## ordered Ta0.5Nb0.5Ir in P4/mmm, tetragonal, (001)-plane biaxial strain: -1.6%
MACE-MPA-0 (machine-learned potential) results
remark: without LO-TO splitting
highest optical phonon frequency at Γ: 200 cm-1

## ordered K0.5Na0.5NbO3 in R3m, rhombohedral, [0001]–[1-100] shear strain: +3.6%
GGA-PBEsol results
strain energy: 1.679 meV/atom
τ: 1.402 GPa